Formula	Space group	System	Theory	Remark	Result
Zr$_7$TaAu$_2$C$_4$As$_2$	#8	two dopants in close proximity	DFT (PBEsol)	-	DOS within ~0.4 eV of E$_F$ 0.524 states/eV per atom
NiGeP$_3$	#9	-	DFT (PBEsol)	-	θ$_D$ from the mean sound velocity 480.3 K
ordered LaNiGe$_{0.5}$Si$_{0.5}$	#187	(11$\bar{2}$0) surface plane, slab thickness = 4.1 Å	HISS	-	E$_{vac}$ − E$_F$ 3.74 eV
CoNiCu2	R3m	neutral Ni vacancy, 36-atom cell	SOGGA	-	DOS within ~0.4 eV of E$_F$ 0.884 states/eV per atom; spin polarization P close to the Fermi level -57.59 %; total spin moment m$_s$ of the cell 19.3 μ_B; maximum local spin moment 1.693 μ_B
MnGaSi	#139	neutral Mn$_{Ga}$ defect, 30-atom simulation cell	r2SCAN+rVV10	-	DOS within ~0.4 eV of E$_F$ 0.509 states/eV per atom; spin polarization P close to the Fermi level -4.42 %; total spin moment m$_s$ of the cell 4.752 μ_B; maximum local spin moment 3.906 μ_B
Sc5MoN6	C2/m	P substituting for N (site 2 of 2), 1 in 18	r2SCAN meta-GGA	-	DOS within ~0.4 eV of E$_F$ 0.374 states/eV per atom
ordered In$_{0.375}$Ga$_{0.375}$Al$_{0.25}$N	#21	-	DD-r2SCANH	-	calculated maximum bandgap in the neighbourhood of the Fermi energy 2.587 eV; calculated highest occupied to lowest unoccupied eigenvalue gap 2.587 eV
Hf$_2$Pd$_9$Sn	#123	-	r2SCAN meta-GGA	-	a-axis lattice constant 3.986 Å; c-axis lattice parameter 11.97 Å
Ti$_3$Ir$_2$NiSi$_3$	#189	-	DFT-LDA	-	DOS within ~0.4 eV of E$_F$ 0.670 states/eV per atom
AuSn2Bi	R-3m	(11-20) surface, 6.4 Å film	rMS-RPBEl	doubtful: it includes the strain energy of another functional's geometry	specific surface energy 0.48 J m⁻²
Mg$_6$AuGa	#139	(100) surface plane, slab thickness = 7.4 Å	HSE06 hybrid DFT	-	calculated bandgap 0.00 eV
SrAuSbTe$_3$	#11	(010) surface plane, slab thickness = 8.8 Å	HSE12	-	calculated direct gap E$_g$,dir 1.589 eV